Calculated properties

Within DFT (LDA), MnPtCu₂ (P4/mmm) (7.5 GPa) is found to have a density of states within about 0.2 eV of the Fermi level of 0.494 states/eV per atom, a mean Fermi velocity of 4.085 10⁵ m/s, a spin polarisation near the Fermi level of -34.64 %, a largest spin moment on one atom of 3.615 μB and an orbital moment of the most magnetic element of 0.020 μB.
Within DFT (PBEsol), ScFeCo (Imma) is found to have a density of states within about 0.2 eV of the Fermi level of 1.060 states/eV per atom, a spin polarisation near the Fermi level of -10.55 % and a largest spin moment on one atom of 1.778 μB.
CaAuHg₃ (I4mm) was studied in DFT (r2SCAN), where its density of states within about 0.2 eV of the Fermi level equals 0.421 states/eV per atom, its elastic constant C11 equals 45.80 GPa, its elastic constant C12 equals 53.58 GPa, its elastic constant C13 equals 43.23 GPa, its elastic constant C33 equals 77.72 GPa and its elastic constant C44 equals 9.48 GPa.
Ti₃Sn (Pm3̄m) was studied in rev-vdW-DF2, where its density of states within about 0.2 eV of the Fermi level equals 1.506 states/eV per atom.
ordered In₀.₇₅Al₀.₂₅Sb (P4/mmm) was studied in DFT (PBEsol) (remark: doubtful), where its density of states within about 0.2 eV of the Fermi level equals 0.537 states/eV per atom.
PdNiInSn (P4mm) ([001] axis strained uniaxially by -2.4%) was studied in SCAN, where its density of states within about 0.2 eV of the Fermi level equals 0.369 states/eV per atom and its mean Fermi velocity equals 6.703 10⁵ m/s.
In the lab, MnS2 (pyrite, Pa-3) shows an ordered moment of 5 μB (for Mn). Within EV93, MnS₂ (Fmm2) is found to have a density of states within about 0.2 eV of the Fermi level of 0.560 states/eV per atom, a mean Fermi velocity of 2.630 10⁵ m/s, a spin polarisation near the Fermi level of 81.52 % and a largest spin moment on one atom of 1.273 μB.
Within DFT (LDA), SnNi₅ (P6̄2m) is found to have a density of states within about 0.2 eV of the Fermi level of 1.415 states/eV per atom and a largest spin moment on one atom of 0.000 μB.
Within DFT (LDA), Zr₆CuTe₂ (P6̄2m) is found to have a density of states within about 0.2 eV of the Fermi level of 0.583 states/eV per atom.
Sc₅In₄Sn (P4/mmm) was studied in DFT (r2SCAN), where its density of states within about 0.2 eV of the Fermi level equals 0.973 states/eV per atom.
Within v2-sregTM, BaPdSiGe₂ (I4mm) (biaxially strained by +0.75% in the (001) plane) is found to have a density of states within about 0.2 eV of the Fermi level of 0.398 states/eV per atom.
VZrCN (P4mm) (fixed TiZrCN cell) was studied in DFT (r2SCAN), where its density of states within about 0.2 eV of the Fermi level equals 0.532 states/eV per atom.
Within mBEEF, ZnRhSi₂ (P4/nmm) is found to have a density of states within about 0.2 eV of the Fermi level of 0.283 states/eV per atom.
Within DFT (PBEsol), Ca₂PbBiO₆ (R3) (biaxially strained by -0.5% in the (101̄0) plane) is found to have a density of states within about 0.2 eV of the Fermi level of 0.217 states/eV per atom, an energy relative to the unstrained cell of 0.486 meV/atom and a mean in-plane stress, positive in tension of -0.842 GPa.
VRu (Imma) was studied in DFT (PBEsol), where its density of states within about 0.2 eV of the Fermi level equals 0.896 states/eV per atom, its mean Fermi velocity equals 3.639 10⁵ m/s, its shear modulus (Hill average) equals 117.6 GPa, its Young's modulus (Hill average) equals 308.2 GPa, its energy relative to the CsCl type structure equals 6.94 meV/atom and its Poisson's ratio (Hill average) equals 0.310.
Within DFT (r2SCAN), In₂Li₂SrP₂ (R3̄m) is found to have a density of states within about 0.2 eV of the Fermi level of 0.146 states/eV per atom.
Within MS-B86bl, Ga₅N₄Sb (R3m) (+1% biaxial strain parallel to (0001), zero out-of-plane strain) is found to have a density of states within about 0.2 eV of the Fermi level of 0.132 states/eV per atom.
Within DFT (LDA), NbF4 (I4/mmm) (+2% biaxial strain in the (001) plane) is found to have a density of states within about 0.2 eV of the Fermi level of 0.627 states/eV per atom, an energy relative to the unstrained cell of 11.14 meV/atom and a mean in-plane stress, positive in tension of 7.025 GPa.
PbGeTe6 (P4/mmm) (+1.6% biaxial strain in the (110) plane) was studied in TM, where its density of states within about 0.2 eV of the Fermi level equals 0.404 states/eV per atom.
Within DFT (LDA), PdNiSn₂ (P4mm) (biaxially strained by +3% in the (001) plane) is found to have a density of states within about 0.2 eV of the Fermi level of 0.454 states/eV per atom and a mean Fermi velocity of 5.267 10⁵ m/s.
Within DFT (PBEsol), Ag₂Cu₂Al (Imm2) (ε = -3% along [100], all other strain components zero) is found to have a density of states within about 0.2 eV of the Fermi level of 0.268 states/eV per atom and a uniaxial stress, positive in tension of -6.014 GPa.
V₃S₄Se₂ (P3m1) was studied in DFT (LDA), where its density of states within about 0.2 eV of the Fermi level equals 0.554 states/eV per atom, its spin polarisation near the Fermi level equals -30.55 % and its largest spin moment on one atom equals 0.973 μB.
Within hybrid DFT (HSE06), Heusler UNi₂In is found to have a density of states within about 0.2 eV of the Fermi level of 0.923 states/eV per atom and a mean Fermi velocity of 2.555 10⁵ m/s.
Within DFT (r2SCAN), delta-NbNi₃ is found to have a density of states within about 0.2 eV of the Fermi level of 0.622 states/eV per atom.
NaCl-type HgO (4 GPa) was studied in DFT (r2SCAN), where its density of states within about 0.2 eV of the Fermi level equals 0.361 states/eV per atom and its mean Fermi velocity equals 3.098 10⁵ m/s.
Within r2SCAN+rVV10, TiFeCoGe (F-43m) is found to have a density of states within about 0.2 eV of the Fermi level of 0.451 states/eV per atom, a mean Fermi velocity of 2.734 10⁵ m/s, a spin polarisation near the Fermi level of 85.07 % and a largest spin moment on one atom of 0.874 μB.
Within PBEsol+U, Ba₂Cu₂AsSbF₂ (P4mm) is found to have a density of states within about 0.2 eV of the Fermi level of 0.359 states/eV per atom.
Within rMS-RPBEl, TaTi2Se4Te2 (P3m1) (-2% biaxial strain in the (0001) plane) (remark: doubtful: the average over energy may be far from the value at the Fermi level itself, and can even change the other way) is found to have a density of states within about 0.2 eV of the Fermi level of 0.738 states/eV per atom.
FeCoIn (P3m1) was studied in SOGGA11, where its density of states within about 0.2 eV of the Fermi level equals 0.983 states/eV per atom, its spin polarisation near the Fermi level equals -36.48 % and its largest spin moment on one atom equals 2.598 μB.
Sr₂Co₃Ag₄ (Fmmm) was studied in hybrid DFT (HSE06) (remark: not the ground state), where its density of states within about 0.2 eV of the Fermi level equals 0.282 states/eV per atom, its spin polarisation near the Fermi level equals 1.13 % and its largest spin moment on one atom equals 1.965 μB.
Ti₂MoGe₆ (C222) (biaxially strained by -0.5% in the (001) plane) was studied in DFT (r2SCAN), where its density of states within about 0.2 eV of the Fermi level equals 0.311 states/eV per atom, its energy relative to the unstrained cell equals 0.750 meV/atom and its mean in-plane stress, positive in tension equals -1.623 GPa.
Sc₄ZrFe₅ (P4/mmm) (2 GPa) was studied in r2SCAN+rVV10 (remark: doubtful: the cell's symmetry or starting geometry may have kept it from a lower structure), where its density of states within about 0.2 eV of the Fermi level equals 1.238 states/eV per atom.